formula  space group  case  method  remark  result
adsorbate-free MgO(100)  -  one impact of a neutral 25 eV H atom, incident along the normal, on a line that passes 1.09 Å from O at the top and 1.11 Å from Mg at the top, slab at 0 K  r2SCAN molecular dynamics  one trajectory, not a mean  nearest approach of the impinging particle to any magnesium atom 0.80 Å; nearest approach of the impinging particle to any oxygen atom 0.99 Å; maximum recoil energy of any Mg target atom 1.80 eV; maximum recoil energy of any O target atom 0.16 eV
polar Pca2₁ HfO₂ containing Sc on 6.25% of cation sites together with compensating O-site vacancies on 1.56% of O sites  -  (001) film with ε_xx = ε_yy = -2% in the film plane, one Hf₃₀Sc₂O₆₃ SQS supercell, homogeneous reversal, former spacer layers carrying the polarization afterwards and former polar layers acting as spacers  r2SCAN meta-GGA  not checked against measurements  ΔE_sw (switching barrier) 73.5 meV per formula unit; ΔE(reversed − initial), same dopant site occupancy 17.2 meV per formula unit; spontaneous polarisation along c, taken as half the switched charge 54.4 μC/cm²
Bi-doped diamond (Fd-3m) with [Bi] = 1.4×10²¹ cm⁻³ (0.781 at.% on C sites)  -  neutral dopants in a periodic supercell, undoped r2SCAN lattice parameters, without SOC  HSE06 on r2SCAN geometries  not checked against measurements; its carriers are neither clearly free nor bound  zone-folding-corrected conduction-band group velocity relative to the undoped band's, at the Fermi level that one electron per dopant would give 1.03; unfolded conduction-band spectral weight at the Fermi level expected for one electron per dopant 76 %; bismuth admixture in the conduction band at the level reached if each dopant gave one electron 5.4 %; wavefunction weight of the undoped conduction band on the replaced atom, at the nominal Fermi level for one electron per impurity atom 0.8 %
Ru  P63/mmc  Mo-O pair (Mo on Ru's site and interstitial O), 96-site supercell  r2SCAN meta-GGA  -  Mo–O separation in the most stable configuration found 1.92 Å
cobalt (Co)  P6₃/mmc  C bound to a monovacancy, ferromagnetic phase  RPBE  not checked against measurements  log10 of the vacancy concentration per host atom required to trap 50% of the C at 100 °C -4.4; log10 of the vacancy concentration per host atom required to trap 50% of the C at 400 °C -2.9; log10 of the vacancy concentration per host atom required to trap 50% of the C at 800 °C -2.2
Mn(C₃H₂O₄)₂(H₂O)₂²⁻ (aq)  -  octahedral, sextet, ligand bound by 4 carboxyl O; ligand, in any protonation state: malonate  B3LYP-D4/C-PCM with no outer waters  -  O–H bond length of the H with the most positive partial charge 0.970 Å; zero-point energy (ZPE) 405.5 kJ mol⁻¹; CN(Mn) 6
bixbyite indium oxide  -  point defect Se_{O}, total spin moment of 0 μB in the +6 charge state and 1 μB in the +5 charge state  HSE06 hybrid DFT  it has rearranged away from the named sites; one charge is never the lowest (negative U); an unsure charge correction; one vibration describes it poorly; from an extrapolated curve; such barriers missed their lab check, and real ones can be far lower  classical activation energy for electron capture at charge +6, from the CC diagram 0.06 eV; Marcus electron-capture barrier, q = +6 0.05 eV
hydroxylated α-Al₂O₃(0001) (15.3 bridging OH/nm²)  -  C atom (in a molecule with no bond to the surface; bonded to 3 H and C; one of 4 alike) of intact adsorbed Hf(NEtMe)4, coverage 0.73 × 10¹⁴ cm⁻²  r2SCAN ΔSCF on r2SCAN+rVV10 geometries  not checked against measurements  C 1s core-level shift vs. C bound to 3 H and another C in gas-phase TEMAH -0.39 eV; initial-state effect on the C 1s BE shift relative to the C atom bonded to 3 H and C in Hf(NEtMe)4 vapor 0.16 eV; C 1s core-level shift, final-state (screening) term, referenced to C bound to 3 H and C in gaseous TEMAH -0.55 eV
cubic gallium arsenide  -  point defect Co_{Ga}, charge -1, spin 3/2, about Td symmetry, nucleus: Co with 4 As at 2.42 Å, part of the defect and with the most spin  HSE06 hybrid DFT  not checked against measurements  ⁵⁹Co nuclear quadrupole coupling constant 0.00 MHz
cassiterite (tin dioxide)  -  point defect Cu_{Sn}, charge 0, spin 3/2, about C2v symmetry, nucleus: Cu with 6 O at 1.92 to 2.08 Å, part of the defect and with the most spin  PBEsol on HSE06 geometries  the ground state is unsure  atomic spin population (Voronoi partitioning) 0.935 electrons
β-ZrF₄ (-111) surface  -  ligand transfer F* + SiCl3(CH3) → Cl* + SiFCl2(CH3), which hands Cl to a top Zr atom (originally bonded to 6 F), 1.80 nm² surface cell  RPBE//r2SCAN+rVV10  r2SCAN+rVV10 missed its lab check on barriers  activation energy from the adsorbed state 0.81 eV; energy of the transition state relative to the isolated reactants 1.31 eV; barrier for the reverse step, starting from the adsorbed products 1.05 eV; effective barrier including desorption, defined as the largest rise from any state to a later state 1.31 eV
fifth transition state in the aqueous cleavage of the Si-N bond of Si(NH2)2(OH)-NHSiH3 (a cluster model of silicon nitride) by OH⁻  -  6 further explicit waters, etchant at 1 mol/L, associative path; at this point: Si-N breaks and H transfer  B3LYP-D4/C-PCM  -  Si–N_LG distance (LG: leaving group) 2.434 Å; magnitude of the imaginary vibrational frequency 161 cm⁻¹
amorphous In-Ga-Zn oxide (In:Ga:Zn = 1:3:6)  -  Ga atom (with a share of the trapped electrons; neighbours O at 1.86, 1.87 and 1.94 Å; nearest metal Ga at 2.47 Å; 3.95 Å from the defect) at interstitial H (charge -1; as a hydroxyl; nearest metals Zn at 2.4 Å, In at 2.6 Å, Ga at 2.6 Å, Ga at 2.6 Å and Zn at 2.7 Å)  HSE06 on r2SCAN geometries  such values missed their lab check; a learned potential made the glass; metals trap two of the electrons, and in HSE06 such forms are almost never as stable as charge +1  C_Q (e²qQ/h) of ⁷¹Ga -17.4 MHz; η (EFG) 0.50
2H-aluminum nitride  -  Hf_{Al}-Y_{Al} pair, charge 0, spin 1/2, about C1 symmetry, nucleus: Hf with 4 N at 2.02 to 2.10 Å, part of the defect and with the most spin  HSE06 hybrid DFT  hardly checked against measurements for such a metal; the orbital term is left out, and may be large; the isotropic part lacks core polarization  ¹⁷⁷Hf principal hyperfine coupling constant (smallest in magnitude) 76.8 MHz; principal component of A(¹⁷⁷Hf) with the second-largest magnitude 83.6 MHz; ¹⁷⁷Hf A-tensor eigenvalue of largest magnitude 156 MHz
tantalum aluminum carbide (Ta₂AlC)  P6₃/mmc  point defect Liᵢ  PBEsol on r2SCAN geometries  not checked against measurements  solution energy of Li relative to bulk Li 1.54 eV
missing oxygen atom in amorphous In-Ga-Mg oxide with In, Ga and Mg in the atomic ratio 1:1:1  -  site-averaged  DD-PBE0  a learned potential made the glass; not checked against measurements  E_a,min (single vacancy hop, q = +2) 0.65 eV